Calculated properties

formula & case & functional & remark & result \\
\hline
bare Ru(0001) & reaction C4H7O* + H2O → butanal + OH* at a full inhibitor layer of butanal (bound by butanal → C4H7O* + ½ H2; 3.8 per nm²), 1.57 nm² cell, gas at 10 Pa & transition-state theory on optB88-vdW//r²SCAN+rVV10 & r2SCAN+rVV10 missed its lab check on layers' densities and losses; includes a rearrangement of the surface & Arrhenius activation energy at 250 °C, relative to the adsorbed state 0.43 eV; decadic logarithm of the rate coefficient in s⁻¹ for reaction out of the adsorbed state at 250 °C 8.5 \\
amorphous SiO2 with 4.1 OH per nm² & reaction [C2H5O]* + MoF6 → F* + [C2H5O]MoF5 at a full inhibitor layer of ethanol (bound by EtOH + OH* → C2H5O* + H2O; 3.4 per nm²), 1.45 nm² cell, gas at 10 Pa & transition-state theory on r²SCAN+rVV10 & not checked against measurements; one patch of a glass that a learned potential made; the slab has a lower form; with estimated vibrations & Arrhenius activation energy at 400 °C, relative to the adsorbed state 0.78 eV; log10 of the prefactor of the reaction from the adsorbed state in s⁻¹ at 400 °C 11.3; decadic logarithm of the rate coefficient in s⁻¹ for reaction out of the adsorbed state at 400 °C 5.4; log10(k_rev/s⁻¹) at 400 °C 1.7; log10 of the reaction probability per surface collision at 400 °C -7.8 \\
bare Cu(111) & reaction Hf(NMe2)4 → C8H23HfN4* + H* (by C-H scission; Hf(NMe2)4 = tetrakis(dimethylamido)hafnium) at a full inhibitor layer of HCOOH (bound by HCOOH → CHO2* + ½ H2; 6.7 per nm²), less one molecule per cell,, 1.48 nm² cell, gas at 10 Pa & transition-state theory on rev-vdW-DF2//r²SCAN+rVV10 & not checked against measurements; an unconfirmed saddle; the inhibitors move aside, over an unknown barrier; with estimated vibrations & Arrhenius activation energy at 250 °C, relative to the adsorbed state 0.34 eV; decadic logarithm of the rate coefficient in s⁻¹ for reaction out of the adsorbed state at 250 °C 9.9; log10(k_rev/s⁻¹) at 250 °C 7.2; log10 of the reaction probability per surface collision at 250 °C -0.5 \\
a-Si3N4 with an areal density of 4.3 per nm² for NH2 and 4.3 per nm² for NH & reaction N-H* + HfCl4 → N-HfCl3* + HCl at a full inhibitor layer of butylamine (bound by BuNH2 → C4H11N*; 1.7 per nm²), less one molecule per cell,, A = 1.16 nm², P = 10 Pa & transition-state theory on ωB97M-V//r²SCAN+rVV10 & not checked against measurements; from a constrained structure, not a true saddle; its edge-sharing tetrahedra may be unusually reactive; one patch of a glass that a learned potential made; the products lie above the transition state; the slab has a lower form; with estimated vibrations & Arrhenius activation energy at 250 °C, relative to the adsorbed state 1.13 eV; decadic logarithm of the rate coefficient in s⁻¹ for reaction out of the adsorbed state at 250 °C 2.2; log10 of the reaction probability per surface collision at 250 °C 0.0 \\
amorphous Al2O3 with 7.2 OH per nm² & reaction [C2F3O2]* + Mo(CO)6 → [C2F3O2]Mo(CO)5* + CO at a full inhibitor layer of CF3COOH (bound by CF3COOH + OH* → C2O2F3* + H2O; 3.6 per nm²), less one molecule per cell,, 1.11 nm² cell, gas at 10 Pa & transition-state theory on rev-vdW-DF2//r²SCAN+rVV10 & not checked against measurements; one patch of a glass that a learned potential made; the slab has a lower form; with estimated vibrations & Arrhenius activation energy at 250 °C, relative to the adsorbed state 1.57 eV; decadic logarithm of the rate coefficient in s⁻¹ for reaction out of the adsorbed state at 250 °C -2.1; log10(k_rev/s⁻¹) at 250 °C 10.6; log10 of the reaction probability per surface collision at 250 °C -11.8 \\
amorphous HfO2 film surface with an areal OH density of 6.7/nm² & reaction O-H* + SiMe(NMe2)3 → O-SiMe(NMe2)2* + HNMe2 (SiMe(NMe2)3 = tris(dimethylamino)(methyl)silane), A = 1.19 nm², P = 10 Pa & transition-state theory on HSE06-D3(BJ)//r²SCAN+rVV10 & r2SCAN+rVV10 missed its lab check on sticking probabilities; one patch of a glass that a learned potential made & Arrhenius activation energy at 250 °C, relative to the adsorbed state 1.18 eV; decadic logarithm of the rate coefficient in s⁻¹ for reaction out of the adsorbed state at 250 °C 0.1; log10(k_rev/s⁻¹) at 250 °C -5.7; log10 of the reaction probability per surface collision at 250 °C -7.8 \\
pristine W(110) & reaction MoCp2H2 → MoH(C5H5)2* + H* (MoCp2H2 = bis(cyclopentadienyl)dihydridomolybdenum) at a full inhibitor layer of bis(dimethylamino)dimethylsilane (bound by SiMe2(NMe2)2 → SiC4H12N* + C2H6N*; 1.3 per nm²), less one molecule per cell,, A = 1.48 nm², P = 10 Pa & transition-state theory on optB88-vdW//r²SCAN+rVV10 & not checked against measurements; with estimated vibrations & Arrhenius activation energy at 250 °C, relative to the adsorbed state 0.46 eV; decadic logarithm of the rate coefficient in s⁻¹ for reaction out of the adsorbed state at 250 °C 8.7; log10(k_rev/s⁻¹) at 250 °C 10.3; log10 of the reaction probability per surface collision at 250 °C 0.0 \\
bare TiN(100) & reaction [C2H6N]* + Ru(dmbd)(CO)3 → [C2H6N]Ru(dmbd)(CO)2* + CO (Ru(dmbd)(CO)3 = tricarbonyl(2,3-dimethylbutadiene)ruthenium) at a full inhibitor layer of bis(dimethylamino)dimethylsilane (bound by SiMe2(NMe2)2 → SiC4H12N* + C2H6N*; 1.1 per nm²), less one molecule per cell,, 1.78 nm² cell, gas at 10 Pa & transition-state theory on rev-vdW-DF2//r²SCAN+rVV10 & not checked against measurements; a lower path may exist; from a constrained structure, not a true saddle; with estimated vibrations & Arrhenius activation energy at 250 °C, relative to the adsorbed state 2.91 eV; decadic logarithm of the rate coefficient in s⁻¹ for reaction out of the adsorbed state at 250 °C -14.9; log10(k_rev/s⁻¹) at 250 °C 4.8; log10 of the reaction probability per surface collision at 250 °C -23.8 \\
pristine Co(0001) & reaction HfCl4 → HfCl3* + Cl* at a full inhibitor layer of ethanol (bound by EtOH → C2H5O* + ½ H2; 5.4 per nm²), A = 1.47 nm², P = 10 Pa & transition-state theory on r²SCAN+rVV10 & not checked against measurements; from a constrained structure, not a true saddle; the inhibitors move aside, over an unknown barrier; the top may be a constrained point on the way into the layer; with estimated vibrations & Arrhenius activation energy at 250 °C, relative to the adsorbed state 0.38 eV; log10 of the prefactor of the reaction from the adsorbed state in s⁻¹ at 250 °C 12.1; decadic logarithm of the rate coefficient in s⁻¹ for reaction out of the adsorbed state at 250 °C 8.4; log10(k_rev/s⁻¹) at 250 °C 3.1; base-10 logarithm of the per-site forward rate in s⁻¹ at 250 °C, assuming no reverse reaction -1.4 \\
pristine Mo(110) & reaction Mo(CO)6 → Mo(CO)5* + CO* at a full inhibitor layer of 1,3-dimethylimidazol-2-ylidene (bound by IMe → C5H7N2* + ½ H2; 2.6 per nm²), A = 1.54 nm², P = 10 Pa & transition-state theory on rev-vdW-DF2//r²SCAN+rVV10 & not checked against measurements; an unconfirmed saddle; the inhibitors move aside, over an unknown barrier; with estimated vibrations & Arrhenius activation energy at 250 °C, relative to the adsorbed state 1.47 eV; decadic logarithm of the rate coefficient in s⁻¹ for reaction out of the adsorbed state at 250 °C -5.2; log10(k_rev/s⁻¹) at 250 °C -9.6; log10 of the reaction probability per surface collision at 250 °C -18.3 \\